Simulation summary

r2SCAN-D4//ωB97X-D3(BJ) gives the gas-phase dissociation Ru(CO)2(CNMe) → Ru(CO)2 + CNMe (CNMe: methyl isocyanide) (remark: not checked against measurements) a bond dissociation energy at 0 K of 2.01 eV.
r2SCAN-D4//ωB97X-D3(BJ) gives the gas-phase dissociation Zn(OEt) → Zn + OEt (remark: not checked against measurements; a structure keeps a stray imaginary mode) a bond dissociation energy at 0 K of 1.22 eV.